Simulation summary

Compound, Case, Functional, Remark, Result
initially clean m-HfO2(-111) after O → 2 Br exchange at 5.3 O sites per nm², surface unit cell of 1.31 nm², r2SCAN+rVV10, "a rebuilt layer, which a real surface needn't reach; from a provisional projection", "average Hf-O back-bond ICOHP before surface modification (bonds that stay intact, surface Hf that receives 1 added Br) -4.72 eV; average Hf-O back-bond ICOHP after surface modification (unbroken bonds, surface Hf with 1 added Br) -4.72 eV"
"α-cristobalite SiO2(101) with 4.9 F per nm², after adsorbing 4.9 HF per nm²", 1.63 nm² cell, r2SCAN+rVV10, "a rebuilt layer, which a real surface needn't reach; from a provisional projection", "average Si-O back-bond ICOHP before surface modification (bonds that stay intact, surface Si that receives 1 added F) -9.08 eV; average Si-O back-bond ICOHP after surface modification (unbroken bonds, surface Si with 1 added F) -9.27 eV"
hydroxylated anatase TiO2 (001) (4.7 terminal OH nm⁻²) loaded with 4.7 HF nm⁻², surface unit cell of 1.28 nm², r2SCAN+rVV10, "a rebuilt layer, which a real surface needn't reach; from a provisional projection", "average Ti-O back-bond ICOHP before surface modification (bonds that stay intact, surface Ti that receives 1 added F) -4.64 eV; average Ti-O back-bond ICOHP after surface modification (unbroken bonds, surface Ti with 1 added F) -4.72 eV"